First-principles data

| Crystal | Symmetry | System | Functional | Remark | Result |
|---|---|---|---|---|---|
| WCoGe2Si2 | P4/mmm | neutral W-on-Ge antisite, 24-atom cell | r²SCAN | - | mean outward shift of the defect site's first shell of neighbours 0.061 Å; largest shift of a host atom 0.400 Å |
| tetragonal Ba2SrCa | P4mm, #99 | point defect Ba_Ca[0], simulation box of 32 atoms | r²SCAN | - | mean outward shift of the defect site's first shell of neighbours 0.050 Å; largest shift of a host atom 0.091 Å |
| monoclinic Y6BS5 | C2/m, #12 | point defect V_S[0] (site 2 of 3), simulation box of 36 atoms | r²SCAN | - | mean outward shift of the defect site's first shell of neighbours -0.001 Å; largest shift of a host atom 0.023 Å |
| Y6RuGa2 | P31m | neutral Ru-on-Y antisite (12-fold site), 27-atom cell | r²SCAN | - | mean outward shift of the defect site's first shell of neighbours -0.207 Å; largest shift of a host atom 0.595 Å |
| monoclinic Nb5Mo7Pt2Al2 | Pm, #6 | point defect Mo_Al[0] (next to 7 Mo and 5 Nb), simulation box of 32 atoms | r²SCAN | - | mean outward shift of the defect site's first shell of neighbours 0.012 Å; largest shift of a host atom 0.034 Å |
| tetragonal Sr2Zr2Sb2OF2 | I4/mmm, #139 | point defect V_Sr[0], simulation box of 36 atoms | r²SCAN | - | mean outward shift of the defect site's first shell of neighbours 0.292 Å; largest shift of a host atom 0.297 Å |
| triclinic Na4MoN2O2 | P-1, #2 | point defect V_Mo[0], simulation box of 36 atoms | HSE06 | doubtful: the result may have an error that comes from the set-up or the analysis | mean outward shift of the defect site's first shell of neighbours -0.396 Å |
| rhombohedral Ag3Al4 | R3, #146 | point defect Ag_Al[0] (site 1 of 2), simulation box of 28 atoms | r²SCAN | - | mean outward shift of the defect site's first shell of neighbours 0.017 Å; largest shift of a host atom 0.052 Å |
| rhombohedral BaAu3Si | R3, #146 | point defect V_Si[0], simulation box of 35 atoms | GGA-PBEsol | - | mean outward shift of the defect site's first shell of neighbours -0.267 Å; largest shift of a host atom 0.381 Å |
| orthorhombic Zn3S2Te | Imm2, #44 | point defect Te_S[0], simulation box of 30 atoms | r²SCAN | - | mean outward shift of the defect site's first shell of neighbours 0.223 Å; largest shift of a host atom 0.235 Å |
| cubic BaCa3Pd | Pm-3m, #221 | point defect V_Ca[0], simulation box of 35 atoms | r²SCAN | - | mean outward shift of the defect site's first shell of neighbours -0.293 Å; largest shift of a host atom 1.756 Å |
| trigonal Ga7AlSe8 | P3m1, #156 | point defect V_Ga[0] (site 2 of 7), simulation box of 48 atoms | r2SCAN+D3(BJ) | - | mean outward shift of the defect site's first shell of neighbours -0.592 Å; largest shift of a host atom 1.210 Å |